With r²SCAN, we obtain for Cl on the O site in monoclinic zirconium dioxide (C1-symmetric defect at the 3-fold O site, q = 0) an average distance between the defect Cl atom and 2 neighboring Zr atoms of 2.437 Å and a net spin magnetic moment of 1 μ_B. With PBEsol ΔSCF on r2SCAN+rVV10 geometries, we obtain for an O atom (in C2H3O2; bonded to C; accepting an H bond from O) of reacted acetic acid (split into C2H3O2 (on Hf) and H (on O)) on pristine surface of amorphous HfO2 (coverage = 0.84/nm2) (remark: its lab check passed, but had no case like this; one small patch, and a learned potential made the glass; other products may be lower) an O 1s binding energy (referenced to the vacuum level of the adsorbate-free surface, calibrated to one measured line) of 537.04 eV and an O 1s chemical shift referenced to the substrate's own O 1s line of 1.27 eV. Calculations on Al on the Zn site in zinc(II) selenide (ZnSe) (charge state +1, free-carrier scattering neglected, defect concentration 1 × 10²⁰ cm⁻³) with PBEsol (partly with r2SCAN force constants) + T-matrix and Boltzmann transport (remark: the same calculation in r2SCAN missed its lab check on dopants that give free carriers; the defect's scattering is probably a little low) yield a κL (300 K, defect IFC perturbation only) of 17.1 W/m-K. Calculations on polar orthorhombic (Pca21) ZrO2 with Mg on 6.25% of the cation sites and Mo on 6.25% of the cation sites (stress-free, one quasi-random Zr28Mg2Mo2O64 cell, uniform polarization reversal through the tetragonal structure) with GGA-PBEsol (remark: the same calculation in r2SCAN+rVV10 missed its lab check; real films switch at far lower fields) yield an intrinsic coercive field for forward switching, from the steepest slope of the energy path of 6.7 MV/cm and a homogeneous-switching coercive field from the path's steepest slope, backward of 7.5 MV/cm. With r2SCAN with HSE06 band edges, we obtain for Au on the Ba site in tetragonal perovskite BTO (at the chemical-potential limit giving the lowest formation energy, Δμ(Au) = 0 eV, Δμ(Ba) = -5.78 eV (elemental references)) (remark: the perfect host is probably unstable at 0 K; not checked against measurements) a defect formation energy ΔHD,q (q = +1, EF = EV) of 0.83 eV, a defect formation energy ΔHD,q (q = 0, EF = EV) of 3.03 eV, a defect formation energy ΔHD,q (q = -1, EF = EV) of 4.36 eV and an energy of defect formation with the Fermi level at the gap centre of 2.48 eV. Calculations on an interfacial N dangling bond backed by three Ga, with F added, in Si3N4 on the polar faces of GaN (at a depth of 1.1 Å in GaN, measured from interface 2 between its N face (000-1) and Si3N4) with r²SCAN (remark: one site in one model; the site was built around H, so may be tight; a lower structure may be missing; not checked against measurements) yield an Eb(F) at constant q = 0 (vs. free F atom, Eb > 0 means bound) of 2.57 eV and a binding energy relative to an isolated F atom (positive if bound) with the Fermi level at the valence band maximum of GaN of 2.57 eV. With harmonic transition-state theory on optB88-vdW//rev-vdW-DF2, we obtain for the reaction Ir(cod)(Cp)* → Ir(Cp)* + cod* on Ir(211) precovered with 7.7 CO per nm² (1.82 nm² cell, cod: 1,5-cyclooctadiene) (remark: the same calculation in rev-vdW-DF2 missed its lab check on clean surfaces' barriers; the barrier may be too high, as the path starts above the reactants' lowest state; no saddle was found on the path; may be too fast, as any rise to the separated fragments isn't counted) a log10 of the forward rate constant in s⁻¹ at 200 °C of -48.7, a log10 of the forward rate constant in s⁻¹ at 300 °C of -37.7, a log10 of the forward rate constant in s⁻¹ at 400 °C of -30.0 and a log10 of the reactive sticking probability at 300 °C, assuming no blocking by the layer of -40.7. With r²SCAN, we obtain for CoSi2(111) (Si-terminated)/Ru(0001) CSL interface with W in place of Co (substitutional Co site, distance to interface 1.4 Å, area per solute atom 0.86 nm², surface unit cell ratio 7:13, rotation angle 5.2°, Ru strain 2% and 2%) (remark: not checked against measurements; an idealized interface, with no sites tried inside the Ru) a segregation energy from its most stable form, off the lattice sites beside an empty Co site, in bulk CoSi2 (negative if bound) of -1.39 eV.